free-standing 2H-MoTe2 monolayer with an Mn interstitial inside the layer by HSE06 (remark: such values missed their lab check) => transition level above valence band (+1/0) 0.43 eV, transition level below conduction band (+1/0) 1.14 eV, transition level relative to the vacuum level (+1/0) -4.78 eV, transition level above valence band (0/-1) 1.40 eV, transition level below conduction band (0/-1) 0.17 eV, transition level relative to the vacuum level (0/-1) -3.82 eV
gas-phase silyl-transfer TS leading from the reactants MoF5 and SiH2Cl2 to the products Mo(SiHCl2)F4 and HF, doublet path by ωB97X-D3(BJ) => magnitude of the imaginary frequency 979 cm-1, Mo-H distance (additional bond between the two reactants) 1.93 Å, Mo-H Mayer bond order (additional bond between the two reactants) 0.20, Mo-Cl distance (additional bond between the two reactants) 2.99 Å, Mo-Cl Mayer bond order (additional bond between the two reactants) 0.25, total Hirshfeld charge on the first reactant's atoms -0.19 e
rutile O2Sn (space group P4_2/mnm), complex formed by Nb substituting for Sn and a Sn vacancy defect (Nb(Sn)–Vac(Sn)), charge -2, spin 1/2, about C1 symmetry, nucleus: O with 2 Sn at 2.06 to 2.10 Å, with the most spin by HSE06 => isotropic ¹⁷O hyperfine coupling a -50.1 MHz, axial ¹⁷O hyperfine coupling b (A∥ = a + 2b) -133 MHz, quadrupole coupling eQVzz/h of ¹⁷O -14.2 MHz, field-gradient asymmetry η 0.69, net spin on the atom (in its Voronoi cell) 0.912 electrons, net s spin on the atom (in its PAW sphere) 0.013 electrons
fluorinated (-111) surface of monoclinic HfO2 with 18.3 F atoms per nm², surface O atom (bonded to 2 Hf; 3.6 Å below the adsorbate-free surface's top heavy atom) beside intact adsorbed SiH(NMe2)3, coverage 0.76 per nm² by r²SCAN on r²SCAN+rVV10 geometries (remark: the surface is metastable, as it has a lower form; a bond of the surface opens) => Bader charge of O (ground state) -1.18 e, Bader charge of O (with the core hole, counting its charge) -0.72 e
amorphous GaZnO_x (Ga/Zn = 5/1), O atom (bonded to 3 Ga; 3.20 Å from the defect) at an O vacancy (charge +2; the missing O was bonded to 3 Ga; nearest metals Ga at 1.6 Å, Ga at 2.2 Å, Ga at 2.6 Å, Ga at 3.3 Å and Ga at 3.4 Å) by r²SCAN (remark: not checked against measurements; a learned potential made the glass; includes a lasting rearrangement of the glass; without the cell's charged background, about 0.2 eV higher per unit of positive charge; with the core hole its sign may differ) => initial-state O 1s binding-energy shift (relative to its element's mean in the defect-free film) 0.36 eV, initial-state O 1s binding-energy shift (relative to the same atom without the defect) -0.07 eV
the reaction H2* + F* → HF* + H* on Hf/N-terminated HfN(100) by harmonic transition-state theory on r²SCAN+rVV10//rev-vdW-DF2 (remark: the same calculation in rev-vdW-DF2 missed its lab check on barriers; freeing the products takes more than this barrier; only an estimate, as no saddle converged; a reactant or product has no intact minimum) => log10 of the forward rate constant in s⁻¹ (200 °C, per site at unit coverages) -5.9, log10 of the forward rate constant in s⁻¹ (300 °C, per site at unit coverages) -2.9, log10 of the forward rate constant in s⁻¹ (400 °C, per site at unit coverages) -0.8
rutile GeO2 (space group P42/mnm), Al on Ge's site next to Si on Ge's site, charge 0, spin 1/2, about Cs symmetry, nucleus: Si with 6 O at 1.75 to 1.94 Å, part of the defect, 1.94 Å from the atom with the most spin by PBEsol on HSE06 geometries => net spin on the atom (in its Voronoi cell) -0.006 electrons
clean Ru(0001), band of the symmetric C-H stretch of CH2 bonded to C and Ru (one mode per cell) at the reacting site after the step Pt(MeCp)Me3 → C9H15Pt* + H* (Pt(MeCp)Me3 dissociates at a C-H bond of the ring's methyl), 1.0 nm² cell by r²SCAN+rVV10 (remark: the product may have lower forms) => mean length of the stretching bonds 1.091 Å, Cartesian force constant between the bond's two atoms (along the bond) 30.6 eV/Å²
Mg/Ti co-substituted wurtzite GaN with cation-site fractions of 16.7% Mg and 16.7% Ti, (0001) film at +2% biaxial strain, one quasi-random Ga32Mg8Ti8N48 cell, lowest unconstrained path found for polarization reversal in 48 formula units by r²SCAN (remark: not checked against measurements) => switching barrier 72.6 meV per formula unit
gaseous SnCl3(NiPr2), name: trichloro(diisopropylamido)tin by G0W0@ωB97X-D3(BJ)//ωB97X-D3(BJ) (remark: not checked against measurements) => binding energy of occupied level 20 (counted from the highest, with levels of like energy grouped) 18.8 eV, binding energy of occupied level 21 (counted from the highest, with levels of like energy grouped) 20.3 eV, binding energy of occupied level 22 (counted from the highest, with levels of like energy grouped) 22.7 eV, binding energy of occupied level 23 (counted from the highest, with levels of like energy grouped) 23.5 eV, binding energy of occupied level 24 (counted from the highest, with levels of like energy grouped) 24.7 eV, binding energy of occupied level 25 (counted from the highest, with levels of like energy grouped) 24.9 eV
GaInO4Zn (space group P2/m), complex formed by a F interstitial defect and a F interstitial defect (F(i)–F(i)), with its cations ordered, net spin 1 μB at charge -1 and 0 μB at charge -2, in a metastable form at charge -2 by DD-r²SCAN (remark: one charge is never the lowest (negative U)) => mass-weighted displacement ΔQ between the charge states (-1/-2) 3.02 amu^½ Å, largest displacement of an atom between the charge states (-1/-2) 0.23 Å
Co (space group P6_3/mmc), F(i) migration, ferromagnetic, at the highest saddle for diffusion in three dimensions, F next to 7 Co by RPBE (remark: rough, from a coarse k-mesh) => relaxation volume 16.4 Å³